compound & symmetry & method & ΔH_f [eV per atom] & measured \\
\hline
PtSiS & Pca21 & r2SCAN & -0.8 & - \\
K2LiAs3O9 & Pn-3 & r2SCAN & -1.6 & - \\
SrHgSn & P6_3mc & r2SCAN+rVV10 & -0.7 & - \\
Zr2Mn5Sn3 & P4/nmm & r2SCAN & -0.3 & - \\
BaAg & Pm-3m & r2SCAN & -0.2 & - \\
ScNbF7 & Fmmm & r2SCAN+rVV10 & -3.7 & - \\
Cr5O12 & Pbcn & r2SCAN+U & -1.8 & formation enthalpy = -2888.9 kJ/mol (298 K) \\
Ca3ZrO5 & C2/m & r2SCAN+rVV10 & -3.4 & - \\
ScGa4N5 & P3m1 & r2SCAN & -0.9 & - \\
LiVWO6 & P-1 & r2SCAN+rVV10 & -2.5 & - \\
Ni3Pd2Cu & P4/mmm & r2SCAN & 0.0 & - \\
LaCuSiTe4 & P2/c & r2SCAN+rVV10 & -0.6 & - \\
Be2O(NO3)2 & Pa-3 & HSE06 & -1.0 & - \\
Cu3Zn2O5 & P1 & r2SCAN & -1.1 & - \\
CoZnB & P-1 & r2SCAN & -0.2 & - \\
scheelite-type lead molybdenum oxide & - & r2SCAN & -2.0 & formation enthalpy = -1051.9 kJ/mol (wulfenite, 298.15 K) \\
NdTi5Sb & P21/m & r2SCAN & -0.4 & - \\
ZrMnP2S & I4/mmm & r2SCAN+rVV10 & -1.0 & - \\
CoHfS3 & P3m1 & r2SCAN+rVV10 & -1.3 & - \\
Ag2HfVO5 & R-3 & r2SCAN+U & -2.2 & - \\
Mg2WSe4 & Pmc2_1 & r2SCAN+rVV10 & -1.0 & - \\
Mg3ZrO5 & Pmma & r2SCAN & -3.2 & - \\
Au5BO4 & P2/c & r2SCAN+rVV10 & -0.6 & - \\
MnNiGe & F-43m & r2SCAN & -0.2 & - \\